Calculated properties

formula	space group	functional	remark	formation energy [eV per atom]	experiment
V2PdNi3	No. 123	DFT (r2SCAN)	-	-0.11	-
HfIn2F8	C2/m	PET-MAD-S 1.6 (machine-learned potential)	-	-3.20	-
Sr2Ni4Si3	No. 119	DFT (LDA)	doubtful: it includes the strain energy of another functional's geometry	-0.36	-
CaInBr6	Fm-3m	DFT (r2SCAN)	-	-1.26	-
ordered Mg2Sn0.5Si0.5O4	No. 156	hybrid DFT (HSE06)	-	-2.53	-
CaAuAl4Ge2	R-3m	DFT (r2SCAN)	-	-0.49	-
Mg2Pb3Se4Te	No. 44	DFT-PBEsol	-	-0.57	-
VNi2Te6	No. 12	rVV10	-	-0.15	-
Sr4Ga3Ge	No. 25	LAK	doubtful: it includes the strain energy of another functional's geometry	-0.49	-
HfNi4Hg	No. 216	DFT (LDA)	-	-0.48	-
ordered YSc0.5In0.5N2	No. 119	DFT (r2SCAN)	-	-1.50	-
ordered In0.5Al1.5AsBi	No. 156	DFT-PBEsol	-	-0.05	-
Ni6HfGe4	P-6m2	DFT (r2SCAN)	-	-0.38	-
W2GaC	No. 194	DFT-PBEsol	-	0.02	-
Ti3SiC	No. 221	RPA@r²SCAN	-	-0.57	-
LaV2Si2C	No. 123	DFT (r2SCAN)	-	-0.68	-
Cu2CdGeS2Te2	Fmm2	PET-MAD-S 1.6+D3(BJ) (machine-learned potential)	-	-0.35	-
ordered Zn2SnS1.5Se1.5	No. 8	BLYP	doubtful: it includes the strain energy of another functional's geometry	-0.60	-
MnCr2GeSe6	No. 146	rSCAN	doubtful: it includes the strain energy of another functional's geometry	-0.59	-
La3Ag2NiGa2Sn	No. 44	DFT-PBEsol	-	-0.51	-
Ta7Pt6	No. 166	DFT (r2SCAN)	-	-0.53	-
ordered PbS0.2Te0.8	No. 166	AM05	-	-0.39	-
Hf2Au4Cd3	No. 164	LAK	doubtful: it includes the strain energy of another functional's geometry	-0.22	-
HfZrTaTe6	R3	DFT (r2SCAN)	doubtful: it includes the strain energy of another functional's geometry	-0.79	-
BaLuO6I	No. 149	hybrid DFT (HSE06)	doubtful: it includes the strain energy of another functional's geometry	-2.01	-
Sr4Al2Ge2AsP	Pm	DFT-PBEsol	-	-0.71	-
La2MnZnAs2S2	No. 115	DFT-PBEsol	-	-1.08	-
LaSb	P4/mmm	optB86b-vdW	-	-1.06	LaSb (NaCl type, Fm-3m): formation enthalpy -70.8 kcal/mol
Mn2CoGa3	P4/mmm	DFT-PBEsol	-	-0.21	-
PbHg3Se3Te	No. 25	DFT-PBEsol	-	-0.19	-
Ca2Ti2O5	No. 123	SevenNet-l3i5 (machine-learned potential)	-	-2.89	-
Lu2AlNbO7	Cm	DFT-PBEsol	-	-3.24	-